## ferroelectric o-phase (Pca21) Hf0.5Zr0.5O2 (001) layer between two grounded Ti-terminated TiN (111) contacts, 8 cation planes thick, ordered alloy, rock-salt TiN strained to fit the film, abrupt single-domain model, polarization counted from cubic fluorite, with Ru in place of the metal of the electrode's first plane at its top interface, at the bottom electrode
PBEsol with a finer k-mesh on r²SCAN+rVV10 geometries results
remark: the same calculation in r2SCAN+rVV10 missed its lab check; includes any change in the interface's bonding
change in electron barrier height on polarisation reversal (pointing away from the electrode minus towards it): 0.67 eV

## (001)-oriented polar orthorhombic Hf0.5Zr0.5O2 (space group Pca2_1) between short-circuited (110)-oriented molybdenum electrodes, 8 cation planes thick, ordered alloy, bcc Mo strained to fit the film, abrupt single-domain model, polarization counted from cubic fluorite, with 1/2 N added for each outermost cation at its top interface, at the top electrode
PBEsol with a finer k-mesh on r²SCAN+rVV10 geometries results
remark: the same calculation in r2SCAN+rVV10 missed its lab check; includes any change in the interface's bonding
change in electron barrier height on polarisation reversal (pointing away from the electrode minus towards it): -0.29 eV

## (001)-oriented polar orthorhombic ZrO2 (space group Pca2_1) between short-circuited (110)-oriented molybdenum electrodes, 8 cation planes thick, bcc Mo strained to fit the film, abrupt single-domain model, polarization counted from cubic fluorite, with 1/2 O removed and 1/2 F added for each outermost cation at its top interface, at the bottom electrode
PBEsol with a finer k-mesh on r²SCAN+rVV10 geometries results
remark: the same calculation in r2SCAN+rVV10 missed its lab check; includes any change in the interface's bonding
change in electron barrier height on polarisation reversal (pointing away from the electrode minus towards it): 0.00 eV

## (001)-oriented polar orthorhombic HfO2 (space group Pca2_1) between short-circuited (110)-oriented molybdenum electrodes, 8 cation planes thick, bcc Mo strained to fit the film, abrupt single-domain model, polarization counted from cubic fluorite, with 1 O removed for each outermost cation at its top interface, at the top electrode
r²SCAN+rVV10 results
remark: this method missed its lab check; includes any change in the interface's bonding
change in electron barrier height on polarisation reversal (pointing away from the electrode minus towards it): 1.03 eV
effective interfacial screening length: 0.088 Å